DFT results

α-cristobalite SiO2(101) with 4.9 single silanols per nm², etch step (*CH2)2(*O)SiF + HF(g) + HF(g) → (*CH2)(*O)SiF2 + *CH3 + HF(g) (HF breaking the Si-C back bond, with a second HF as the proton's relay; CH2 in place of two of the site's O neighbours), 1.63 nm² cell by ωB97M-V//r²SCAN+rVV10 with a CCSD(T) cluster correction (remark: not checked against measurements) -> joint adsorption energy of both molecules prior to reaction, with negative values for bound states -1.05 eV, net reaction energy including product desorption, relative to the separated reactants -1.00 eV, ΔE from separated reactants to adsorbed products, prior to desorption -1.36 eV, product desorption energy 0.36 eV